DFT results

According to r2SCAN+rVV10 shifted to the HSE06 gap, C₁₃H₁₀I₂N₂O (C2/c, #15) has a refractive index at long wavelengths of 1.91, an electronic permittivity of 3.66, a refractive index at 589 nm of 1.98, a birefringence at long wavelengths of 0.419, a birefringence at 589 nm of 0.486 and a Abbe number of 18.

At the r2SCAN+U+rVV10 shifted to the HSE06 gap level, CsMnSbCl6 (P312) shows a refractive index at long wavelengths of 1.83, an electronic permittivity of 3.34, a refractive index at 589 nm of 1.89, a birefringence at long wavelengths of 0.032, a birefringence at 589 nm of 0.039 and a Abbe number of 18.